DFT results

At the HSE06 level, substitutional Zn on the Ge site in a freestanding puckered GeS monolayer shows a preferred charge state when the Fermi level lies at the middle of the band gap of 0.00 e and a sole stable charge state of 0.00 e.

At the dielectric-dependent range-separated hybrid r2SCAN level, freestanding monolayer 2H-WSe2 under 4% biaxial tension with one W vacancy shows a preferred charge state when the Fermi level lies at the middle of the band gap of 0.00 e, a highest thermodynamically stable charge state of 1 e and a q_min (stable charge states) of -1 e.

At the HSE06 level, Se on P's site in free-standing monolayer phosphorene (remark: a charge is only barely stable) shows a preferred charge state when the Fermi level lies at the middle of the band gap of 0.00 e, a highest thermodynamically stable charge state of 1 e and a q_min (stable charge states) of -1 e.

According to dielectric-dependent range-separated hybrid r2SCAN, a vacancy of Ga in free-standing monolayer GaTe (remark: a further charge may be stable) has a preferred charge state when the Fermi level lies at the middle of the band gap of -1 e, a highest thermodynamically stable charge state of 1 e and a q_min (stable charge states) of -1 e.